NH2NH adsorbed on Ru(10-15) precovered with 1.8 (Cp) per nm², 1.69 nm² cell by rev-vdW-DF2 → shortest N-Ru distance (adsorbate N, surface Ru) 2.13 Å, adsorbate N–H bond length 1.03 Å, internal N-N bond length of the adsorbate 1.46 Å